Simulation summary

1. orthorhombic InPtSr (Pnma), relaxed using the r2SCAN functional, b the shortest axis and c the longest: LAK + Boltzmann transport with a constant mean free path (remark: the same calculation in r2SCAN missed its lab check; so anisotropic that a polycrystal's value can lie far from the mean) ordinary weak-field Hall coefficient at 295 K (negative if electron-like) (field along a) 3.58 ×10⁻¹⁰ m³/C, ordinary weak-field Hall coefficient at 295 K (negative if electron-like) (field along b) -5.09 ×10⁻¹⁰ m³/C, ordinary weak-field Hall coefficient at 295 K (negative if electron-like) (field along c) 2.99 ×10⁻¹⁰ m³/C, ordinary weak-field Hall coefficient at 295 K (negative if electron-like) (averaged over directions) 0.494 ×10⁻¹⁰ m³/C
2. body-centered cubic Li, r2SCAN lattice parameters and atomic positions: LAK + Boltzmann transport with a constant relaxation time (remark: the same calculation in r2SCAN missed its lab check on Hall coefficients for a constant mean free path) ordinary weak-field Hall coefficient at 295 K (negative if electron-like) -1.26 ×10⁻¹⁰ m³/C
3. cubic ReSi (P2_13), r2SCAN lattice parameters and atomic positions: LAK + Boltzmann transport with a constant mean free path (remark: the same calculation in r2SCAN missed its lab check; the mean Hall coefficient's sign depends on the scattering that is assumed) ordinary weak-field Hall coefficient at 295 K (negative if electron-like) 0.292 ×10⁻¹⁰ m³/C
4. rock-salt LaSe (Fm-3m), r2SCAN lattice parameters and atomic positions: LAK + Boltzmann transport with a constant mean free path (remark: the same calculation in r2SCAN missed its lab check; without dispersion, so weakly bound layers or chains may lie too far apart) ordinary weak-field Hall coefficient at 295 K (negative if electron-like) -2.77 ×10⁻¹⁰ m³/C
5. hexagonal AlSn3Zr5 (P6_3/mcm), r2SCAN lattice parameters and atomic positions: LAK + Boltzmann transport with a constant mean free path (remark: the same calculation in r2SCAN missed its lab check; so anisotropic that a polycrystal's value can lie far from the mean) ordinary weak-field Hall coefficient at 295 K (negative if electron-like) (field along a) -1.62 ×10⁻¹⁰ m³/C, ordinary weak-field Hall coefficient at 295 K (negative if electron-like) (field along c) 1.35 ×10⁻¹⁰ m³/C, ordinary weak-field Hall coefficient at 295 K (negative if electron-like) (averaged over directions) -0.630 ×10⁻¹⁰ m³/C
6. orthorhombic Al2NiY (Cmcm), r2SCAN cell and atomic positions, with b > c > a: r²SCAN + Boltzmann transport with a constant mean free path (remark: this method missed its lab check; a component's sign depends on the scattering that is assumed; so anisotropic that a polycrystal's value can lie far from the mean) ordinary weak-field Hall coefficient at 295 K (negative if electron-like) (field along a) -0.756 ×10⁻¹⁰ m³/C, ordinary weak-field Hall coefficient at 295 K (negative if electron-like) (field along b) 4.82 ×10⁻¹⁰ m³/C, ordinary weak-field Hall coefficient at 295 K (negative if electron-like) (field along c) 3.02 ×10⁻¹⁰ m³/C, ordinary weak-field Hall coefficient at 295 K (negative if electron-like) (averaged over directions) 2.36 ×10⁻¹⁰ m³/C
7. rock-salt YTe (Fm-3m), r2SCAN structure: HSE06 + Boltzmann transport with a constant relaxation time (remark: the same calculation in r2SCAN missed its lab check on Hall coefficients for a constant mean free path; without dispersion, so weakly bound layers or chains may lie too far apart; the lattice has imaginary phonons at 295 K in one or more functionals) ordinary weak-field Hall coefficient at 295 K (negative if electron-like) -2.81 ×10⁻¹⁰ m³/C
8. tetragonal CuZr2, r2SCAN lattice parameters and atomic positions: r²SCAN + SOC + Boltzmann transport with a constant mean free path (remark: the same calculation in r2SCAN missed its lab check; the lattice has imaginary phonons at 295 K in one or more functionals; the mean Hall coefficient's sign depends on the scattering that is assumed) ordinary weak-field Hall coefficient at 295 K (negative if electron-like) (field along a) -3.42 ×10⁻¹⁰ m³/C, ordinary weak-field Hall coefficient at 295 K (negative if electron-like) (field along c) -2.75 ×10⁻¹⁰ m³/C, ordinary weak-field Hall coefficient at 295 K (negative if electron-like) (averaged over directions) -3.20 ×10⁻¹⁰ m³/C
9. orthorhombic B4OsY (Pbam), crystal structure from r2SCAN, cell edges c, a, b in order of increasing length: r²SCAN + Boltzmann transport with a constant relaxation time (remark: this method missed its lab check on Hall coefficients for a constant mean free path) ordinary weak-field Hall coefficient at 295 K (negative if electron-like) (field along a) -5.50 ×10⁻¹⁰ m³/C, ordinary weak-field Hall coefficient at 295 K (negative if electron-like) (field along b) -5.69 ×10⁻¹⁰ m³/C, ordinary weak-field Hall coefficient at 295 K (negative if electron-like) (field along c) -13.6 ×10⁻¹⁰ m³/C, ordinary weak-field Hall coefficient at 295 K (negative if electron-like) (averaged over directions) -8.27 ×10⁻¹⁰ m³/C
10. B11 TiAu (P4/nmm), r2SCAN structure: LAK + Boltzmann transport with a constant relaxation time (remark: the same calculation in r2SCAN missed its lab check on Hall coefficients for a constant mean free path; so anisotropic that a polycrystal's value can lie far from the mean) ordinary weak-field Hall coefficient at 295 K (negative if electron-like) (field along a) 0.242 ×10⁻¹⁰ m³/C, ordinary weak-field Hall coefficient at 295 K (negative if electron-like) (field along c) 1.67 ×10⁻¹⁰ m³/C, ordinary weak-field Hall coefficient at 295 K (negative if electron-like) (averaged over directions) 0.719 ×10⁻¹⁰ m³/C
11. CaGaGe (P63/mmc), r2SCAN structure: LAK + Boltzmann transport with a constant mean free path (remark: the same calculation in r2SCAN missed its lab check; the mean Hall coefficient's sign depends on the scattering that is assumed; so anisotropic that a polycrystal's value can lie far from the mean) ordinary weak-field Hall coefficient at 295 K (negative if electron-like) (field along a) -18.6 ×10⁻¹⁰ m³/C, ordinary weak-field Hall coefficient at 295 K (negative if electron-like) (field along c) 16.6 ×10⁻¹⁰ m³/C, ordinary weak-field Hall coefficient at 295 K (negative if electron-like) (averaged over directions) -6.86 ×10⁻¹⁰ m³/C
12. orthorhombic B2OsSc (Pnma), relaxed using the r2SCAN functional, b the shortest axis and c the longest: r²SCAN + Boltzmann transport with a constant relaxation time (remark: this method missed its lab check on Hall coefficients for a constant mean free path) ordinary weak-field Hall coefficient at 295 K (negative if electron-like) (field along a) -18.6 ×10⁻¹⁰ m³/C, ordinary weak-field Hall coefficient at 295 K (negative if electron-like) (field along b) 0.476 ×10⁻¹⁰ m³/C, ordinary weak-field Hall coefficient at 295 K (negative if electron-like) (field along c) 0.763 ×10⁻¹⁰ m³/C, ordinary weak-field Hall coefficient at 295 K (negative if electron-like) (averaged over directions) -5.78 ×10⁻¹⁰ m³/C